Simulation summary

Q: What does B2GP-PLYP-D3(BJ)//ωB97X-D3(BJ) give for electron-impact ion-pair formation from gas-phase ZrF(NH2) yielding ZrF⁺ and NH2⁻ (remark: not checked against measurements; a ground state's spin is unsure)?
A: The thermochemical threshold energy at 0 K is 10.35 eV.

Task: estimate the harmonic transition-state theory on optB88-vdW//rev-vdW-DF2 result for dissociation of adsorbed SiBrI3 into SiBrI2* and I* on Si-terminated Mo3Si(110) (remark: the same calculation in rev-vdW-DF2 missed its lab check on barriers; the barrier may be too low, as DFT didn't follow the whole path; it probably has a faster way to split).
Answer: log10 of the forward rate constant in s⁻¹ (200 °C) 10.9, log10 of the forward rate constant in s⁻¹ (300 °C) 11.2, log10 of the forward rate constant in s⁻¹ (400 °C) 11.4, log10 of the backward rate constant in s⁻¹ (300 °C, per site at unit coverages) 5.9 and log10 of the reaction probability per collision from the gas (300 °C) 0.0

Q: What does rev-vdW-DF2//r²SCAN+rVV10 give for the etch step *CuCl + *Cl → CuCl2(g) (the Cu is an adatom, and takes Cl from the terrace) on Cu(100) with 1.0 Cl per nm² on its terrace (1.01 nm² cell) (remark: not checked against measurements; its electronic state is in doubt; the open-shell product is less sure)?
A: The reaction energy (to the separated products) is 3.22 eV and the desorption energy of the gaseous product is 3.25 eV.

Q: What does HSE give for a vacancy of O in monoclinic HfO2 (P21/c) (charge +1, spin 1/2, on the O site with 3 Hf at a mean 2.08 Å, about C1 symmetry, nucleus: Hf with 7 O at 2.04 to 2.25 Å, 3.39 Å from the atom with the most spin) (remark: hardly checked against measurements for such a metal; the orbital term is left out, and may be large; the isotropic part lacks core polarization)?
A: The isotropic ¹⁷⁷Hf hyperfine coupling a is 14.5 MHz and the axial ¹⁷⁷Hf hyperfine coupling b (A∥ = a + 2b) is 0.40 MHz.

Q: What does r²SCAN give for interstitial Pt in α-Al2O3 (R-3c) (charge 0) (remark: such values missed their lab check, which had only other elements)?
A: The initial-state Al 2p binding-energy shift from the perfect crystal (one atom 2.2 Å from the defect's centre) is -0.26 eV, the initial-state Al 2p binding-energy shift from the perfect crystal (one atom 2.4 Å from the defect's centre, the 3rd highest in value of 3 sorts there) is -0.10 eV, the initial-state Al 2p binding-energy shift from the perfect crystal (one atom 2.4 Å from the defect's centre, the 2nd highest in value of 3 sorts there) is -0.03 eV, the initial-state Al 2p binding-energy shift from the perfect crystal (one atom 2.4 Å from the defect's centre, the highest in value of 3 sorts there) is 0.04 eV, the initial-state Al 2p binding-energy shift from the perfect crystal (one atom 2.6 Å from the defect's centre) is 0.41 eV and the initial-state Al 2p binding-energy shift from the perfect crystal (one atom 2.9 Å from the defect's centre) is 0.11 eV.

Q: What does r²SCAN+rVV10 give for wurtzite AlN alloyed with Mg and Zr at 16.7% and 16.7% of the cation sites, respectively ((0001) film, -1% epitaxial strain, one Al32Mg8Zr8N48 SQS supercell)?
A: The mean Bader charge of Al is 2.49 e, the mean Bader charge of Mg is 1.69 e, the mean Bader charge of Zr is 2.28 e and the mean Bader charge of N is -2.32 e.

Task: estimate the PBEsol ΔSCF on r²SCAN+rVV10 geometries result for a C atom (bonded to H, 2 C and Ru, and to Si of the surface) of intact adsorbed RuCp2 on bare β-Si3N4(0001) (coverage 0.67 per nm²) (remark: its lab check passed, but had no case like this; the surface is metastable, as it has a lower form; partly dissociated, with a bond stretched by over 18%).
Answer: core-level C 1s binding energy (from the vacuum level of the adsorbate-free surface, calibrated to one measured line) 291.02 eV

Q: What does r²SCAN+rVV10 give for the reaction OMe* + H* → MeOH (ligand's removal by adsorbed hydrogen; following MeOH → OMe* + H*) on uncovered Ru(0001) surface (in-plane supercell area 1.01 nm²)?
A: The zero-point correction to the activation barrier is -0.11 eV and the zero-point correction to the reaction energy (to the separated products) is 0.08 eV.